Computed values

ReThB4 in Cmmm, Mn_Re center, 1 in 4
functional: DFT (PBEsol)
substitution energy: -0.08 eV

ordered Mg0.5Cd0.25Zn0.25O in Cm, Ga_Cd center (site 2 of 2), 1 in 4
functional: DFT (PBE)
substitution energy: -0.59 eV

Sn3HfS2Se6 in P3m1, P_Se center (site 3 of 6), 1 in 18
functional: PBE+D3(BJ)
substitution energy: 2.06 eV

ordered Si0.5Ge0.25Sn0.25 in P-4m2, Bi_Ge center, 1 in 8
functional: DFT (PBEsol)
substitution energy: 1.21 eV